DFT results

Formula; Space group; Case; Functional; Remark; Result
YSc₇N₈; No. 10; N-site C (C_N) (site 2 of 4), on 1 of 16 sublattice sites; PBE; doubtful: it includes the strain energy of another functional's geometry; energy of substitution 4.1 eV
ScCu₂N₂I; No. 187; (11-20) slab, t_film = 4.8 Å; LDA; -; electronic density of states near the Fermi level (within about 0.2 eV) 0.823 states/eV per atom